{"compound": "cadmium(II) telluride", "system": "pair made of a Br atom occupying a Te lattice site and a Cd vacancy (Br(Te)–V(Cd)), defect charge of -1", "method": "r²SCAN", "remark": "such values missed their lab check, which had only other elements", "ΔE_B(Te 3d) relative to the perfect crystal (initial state, mean of 3 atoms 3.4 Å from the defect centre) [eV]": -0.74, "ΔE_B(Cd 3d) relative to the perfect crystal (initial state, mean of 3 atoms 3.6 Å from the defect centre) [eV]": -0.05, "ΔE_B(Cd 3d) relative to the perfect crystal (initial state, mean of 4 atoms 4.8 Å from the defect centre) [eV]": -0.38, "ΔE_B(Te 3d) relative to the perfect crystal (initial state, mean of 3 atoms 5.7 Å from the defect centre) [eV]": -0.09, "ΔE_B(Cd 3d) relative to the perfect crystal (initial state, mean of 3 atoms 5.8 Å from the defect centre) [eV]": -0.42}